DFT-r2SCAN gives Mg10In6Ga in P-31m, No. 162 a mean interband ε2 from 800 to 2500 nm of 65. r2SCAN+rVV10 gives Sr2RhAs2 in C2/m, No. 12 a mean interband ε2 from 800 to 2500 nm of 17. r2SCAN+rVV10 predicts that LaYSb in P4/nmm, No. 129 has a mean interband ε2 from 800 to 2500 nm of 18. DFT-r2SCAN predicts that YRh2Zn2 in P4/mbm, No. 127 has a mean interband ε2 from 800 to 2500 nm of 26. DFT-r2SCAN gives Y2CSb in R-3m, No. 166 a mean interband ε2 from 800 to 2500 nm of 15. DFT-r2SCAN gives MgTi2Pd4Zn in R-3m, No. 166 a mean interband ε2 from 800 to 2500 nm of 31. DFT-r2SCAN gives Yb3Si5 in P-62m, No. 189 a mean interband ε2 from 800 to 2500 nm of 28. DFT-r2SCAN predicts that PtCu2Au5 in Pbam has a mean interband ε2 from 800 to 2500 nm of 36. DFT-r2SCAN gives Fe2RhAu in I4/mmm a mean interband ε2 from 800 to 2500 nm of 23. DFT-r2SCAN gives YRhBi in P-62m, No. 189 a mean interband ε2 from 800 to 2500 nm of 25. DFT-r2SCAN predicts that ThReB4 in Cmmm, No. 65 has a mean interband ε2 from 800 to 2500 nm of 19. DFT-r2SCAN gives Ta4Ir5Ga in Pmmm, No. 47 a mean interband ε2 from 800 to 2500 nm of 27. DFT-r2SCAN predicts that Ba2Au7Zn in P-4m2, No. 115 has a mean interband ε2 from 800 to 2500 nm of 26. DFT-r2SCAN predicts that Sc6ZnP2Se3 in C2/m has a mean interband ε2 from 800 to 2500 nm of 24. DFT-r2SCAN predicts that ScTiAl2 in P4/mmm, No. 123 has a mean interband ε2 from 800 to 2500 nm of 31. DFT-r2SCAN gives Ti2TaGe in P4/mmm a mean interband ε2 from 800 to 2500 nm of 35.